{"compound": "tetragonal MgHgSe2", "space_group": "I-42d, tetragonal", "system": "-2% [001] uniaxial strain", "method": "TM", "volume [Å³/atom]": 27.4}
{"compound": "Hg3Zn2S5", "space_group": "R3m", "system": "on the lattice of Hg3Zn2Se5", "method": "r2SCAN-L", "remark": "doubtful: so small a gap may close between the k-points", "theoretical band gap [eV]": 0.07}
{"compound": "trigonal KScSe2", "space_group": "P-3m1, trigonal", "method": "DD-RSH-CAM", "theoretical band gap [eV]": 2.89}
{"compound": "RuRh", "space_group": "I41/amd", "method": "PBEsol", "volume [Å³/atom]": 13.4}